| formula | system | theory | remark | out-of-plane IR intensity per cell [km/mol] |
|---|---|---|---|---|
| (2×1) reconstruction of clean Si(001) | band of the wag of AsH2 bonded to Si (mixed with the antisymmetric Si-C stretch of CH bonded to three Si; skeletal bend at CH bonded to three Si; one mode per cell) at the reacting site after the step AsH3(g) → AsH2* + H* (at the two atoms of one dimer (bare Si and bare C)), in-plane cell area of 2.4 nm² | rev-vdW-DF2 | not checked against measurements; the product may have lower forms; less sure, as it couples to atoms that were held | 1.6 |